- pristine (0001) facet of α-phase Al2O3, Cl atom (in Cl3Si; bonded to Si, and to Al of the surface; one of 2 alike) of the adsorbed product of the step SiCl3* → SiCl2* + Cl* (earlier: Si2Cl6 dissociates at its bond to SiCl3; SiCl3 = trichlorosilyl), coverage 0.73 per nm²: HSE06 ΔSCF on r²SCAN+rVV10 geometries (remark: its lab check passed, but had no case like this; the product may have lower forms) BE(Cl 2p3/2) relative to E_vac of the surface prior to adsorption (single-line experimental calibration) 204.31 eV